At the r²SCAN on HSE06 geometries level, substitutional manganese on the hafnium site (MnHf) in HfZrO₄ (space group Pc) (polar orthorhombic phase, Hf and Zr in alternate (001) planes, charge +1, spin 2, about C1 symmetry, nucleus: Zr with 7 O at 2.02 to 2.33 Å, 3.28 Å from the atom with the most spin) (remark: hardly checked against measurements for such a metal; a state with opposed spins is lower; the ground state is unsure; the isotropic part lacks core polarization; in a test radical the isotropic part was over 25% off the all-electron value) shows a b(⁹¹Zr) (axial hf coupling, A∥ = a + 2b) of -0.43 MHz.
According to r²SCAN on HSE06 geometries, a lanthanum–vacancy defect pair (LaZr–VO) in monoclinic ZrO₂ (space group P2₁/c) (charge +2, spin 1/2, on the O site with 3 Zr at a mean 2.09 Å, about C1 symmetry, nucleus: Zr with 6 O at 1.98 to 2.15 Å, 2.15 Å from the atom with the most spin) (remark: the isotropic part lacks core polarization; in a test radical the isotropic part was over 25% off the all-electron value) has a b(⁹¹Zr) (axial hf coupling, A∥ = a + 2b) of 0.22 MHz.